Calculated properties

Formula	Symmetry	Functional	Theoretical bandgap [eV]	lab value
rock-salt TlCl	Fm-3m	DFT-PBEsol	2.1	TlCl (cubic, Pm-3m): band gap = 3.2 eV